Simulation summary

compound; space group; theory; Pd-site bond length averaged over the 7 nearest neighbours [Å]
monoclinic Fe2NiPdB4; Pm, #6; DFT (PBEsol); 2.233